Q: What does HISS give for Ga2AlN2P (Imm2)?
A: The theoretical smallest direct gap is 1.572 eV and the hole effective mass (harmonic mean over directions) is 0.429 m_0.

Task: estimate the HSE12s result for the Al₂O₃(010) surface (P2₁/c) (18.0 Å thin film) (remark: doubtful: it includes the strain energy of another functional's geometry).
Answer: surface energy γ 1.26 J/m2
As measured, Al2O3 (phase not stated) has a mean surface energy of 0.905 J/m² (face).